| Crystal | Symmetry | Method | Result |
|---|---|---|---|
| rhombohedral ordered Cs₀.₈Rb₀.₂Br | R3̄m, no. 166 | HSEsol | mean atomic volume 38 Å³/atom |
| rhombohedral Ac₂NiCoO₆ | R3̄, no. 148 | r2SCAN+U | E_f -2.5 eV atom⁻¹ |